First-principles data

crystal & space group & case & theory & remark & result \\
\hline
Al5 Fe1 Y1 & P4/mmm & - & r2SCAN & - & magnetic moment per atom 0.00 μ_B/atom \\
Ge1 O32 Zr15 & P1 & - & r2SCAN & - & average volume per atom 11.7 A^3/atom \\
Zr6CoAl2 & P-62m & interstitial O & r2SCAN & - & binding energy (BE) of one additional O atom 4.92 eV; excess volume of the cell with one added O atom over the pristine cell 6.0 Å3; M_tot(host cell + one O atom) − M_tot(host cell) -4.45 μ_B \\
B2 Mo1 Ti2(201) surface & P4/mbm & - & RPBE & - & energy of oxygen adsorption with the revised Perdew–Burke–Ernzerhof (RPBE) functional -2.062 eV \\
Cu7 In8 Na1 S16 & I-4 & - & r2SCANh & - & magnetic moment per atom 0.00 μ_B/atom \\
gallium telluride & I4/mcm & - & r2SCAN+rVV10 & with most of the surface rearranged & A({001})/A_total from the Wulff construction 0.0 % \\
ScInN2 & Pmc21 & - & HSE06 & - & magnetic moment per atom 0.00 μ_B/atom \\
Ge1 Ni1 V1(210) surface & Pnma & - & r2SCAN & - & E_surf 1.80 J m-2 \\
Co1 Hf1 Pt2 & P4/mmm & - & r2SCAN & - & shear elastic modulus 115 GPa; Young's modulus 292 GPa \\
Ba2 Cd1 S3 & Pnma & Vac_S⁰ defect, S-rich chemical potentials & r2SCAN+rVV10 & - & E_f 3.34 eV \\
Ga8 Mg3 N16 Pb1 Sn4(114) surface & I-4m2 & - & r2SCAN & may be polar & E_surf 1.43 J m-2 \\
Ce3 Co2 Si4 & C2/m & - & r2SCAN & - & magnetic moment per atom 0.05 μ_B/atom \\
Ti2Be17 & R-3m & - & r2SCAN & - & formation energy from the elements -0.21 eV/atom \\
Pr3NbO4Cl6 & P63/m & - & r2SCAN+rVV10 & - & average volume per atom 19.9 A^3/atom \\
Al3 B1 N4(010) surface & Cm & - & r2SCAN & - & E_surf 1.91 J m-2 \\
Ni7 Pt3 & Pmm2 & Ga_i defect & r2SCAN & with one Pt atom pushed out of its site, with the framework broken & binding energy (BE) of one additional Ga atom -1.40 eV \\